compound; space group; system; functional; remark; result
Ti2Au; I4/mmm; (001) surface, 11.1 Å film; r²SCAN; -; density of states within about 0.2 eV of the Fermi level 1.560 states/eV per atom
(010) BiPd2Sr surface; No. 33; 9.7 Å thick layer; r²SCAN; -; density of states within about 0.2 eV of the Fermi level 0.488 states/eV per atom
LaOSn; -; (100) film, with a thickness of about 10 Å, orientation given in the ordered crystal's own axes; rev-vdW-DF2; doubtful; density of states within about 0.2 eV of the Fermi level 0.225 states/eV per atom
Mg3Ge2; P43212; (100) surface, 8.0 Å film; LDA; -; density of states within about 0.2 eV of the Fermi level 0.245 states/eV per atom
(11-20) BiC2Y4Zn surface; No. 187; 9.1 Å thick layer; HSE06; -; density of states within about 0.2 eV of the Fermi level 0.168 states/eV per atom
(10-10) CrRh2 surface; No. 194; 4.6 Å thick layer; GGA-PBEsol; doubtful; "density of states within about 0.2 eV of the Fermi level 1.284 states/eV per atom; spin polarisation near the Fermi level 8.01 %; largest spin moment on one atom 1.562 μB"
IrRh3; I4/mmm; (100) surface, 5.7 Å film; MS-B86bl; -; density of states within about 0.2 eV of the Fermi level 1.400 states/eV per atom
(100) Rh2SnY surface; No. 139; 8.9 Å thick layer; r²SCAN; -; density of states within about 0.2 eV of the Fermi level 0.362 states/eV per atom
NpAs2; P4/nmm; (100) surface, 5.9 Å film; GGA-PBEsol; -; "density of states within about 0.2 eV of the Fermi level 2.586 states/eV per atom; spin polarisation near the Fermi level 72.71 %; largest spin moment on one atom 3.186 μB"
Bi2GaIn6; -; (001) film, thickness ≈ 8 Å, indices referred to the ordered cell, Hg substituted for the outermost In; OFR2; doubtful; density of states within about 0.2 eV of the Fermi level 0.496 states/eV per atom
Mg2Ga; P63/mmc; (0001) surface, 21.6 Å film; r²SCAN; -; density of states within about 0.2 eV of the Fermi level 0.340 states/eV per atom
Ni2AuIn; I-4m2; (100) surface, 5.7 Å film; GGA-PBEsol; doubtful; density of states within about 0.2 eV of the Fermi level 1.060 states/eV per atom
ZrPd3; I4/mmm; -; r2SCAN+rVV10; -; "density of states within about 0.2 eV of the Fermi level 0.347 states/eV per atom; mean Fermi velocity 5.337 10⁵ m/s"
HfAu2Zn; Fm-3m; (110) surface, 9.2 Å film; LDA; -; density of states within about 0.2 eV of the Fermi level 0.557 states/eV per atom
(10-10) In3RuY2 surface; No. 194; 10.0 Å thick layer; r2SCAN+SOC; -; density of states within about 0.2 eV of the Fermi level 0.695 states/eV per atom
GaInN3Y; -; (100) film, thickness ≈ 11 Å, indices referred to the ordered cell, As substituted for the outermost N; GGA-PBEsol; -; density of states within about 0.2 eV of the Fermi level 0.099 states/eV per atom
(111) Ga3Mg surface; No. 221; 9.5 Å thick layer; r2SCAN+SOC; doubtful: the k-mesh, or the interpolation on it, may be too coarse; density of states within about 0.2 eV of the Fermi level 0.366 states/eV per atom
(100) Mo5Ta3 surface; No. 107; 4.5 Å thick layer; HSE06; -; density of states within about 0.2 eV of the Fermi level 0.962 states/eV per atom
LaP5Y4; No. 71; -; HSE06; -; density of states within about 0.2 eV of the Fermi level 0.040 states/eV per atom
Cu3Ni; No. 139; -; r2SCAN-L; -; density of states within about 0.2 eV of the Fermi level 0.357 states/eV per atom
kotulskite (PdTe); P63/mmc; (11-20) surface, 8.3 Å film; GGA-PBEsol; -; density of states within about 0.2 eV of the Fermi level 0.501 states/eV per atom
aluminium diboride; -; (11-20) film, thickness ≈ 8 Å, Zr substituted for the outermost Al; GGA-PBEsol; -; density of states within about 0.2 eV of the Fermi level 0.364 states/eV per atom
MgRh5Ta4; No. 123; -; MS-PBEl; -; density of states within about 0.2 eV of the Fermi level 0.780 states/eV per atom
(100) PtTe5 surface; No. 10; 5.1 Å thick layer; rVV10; -; density of states within about 0.2 eV of the Fermi level 0.557 states/eV per atom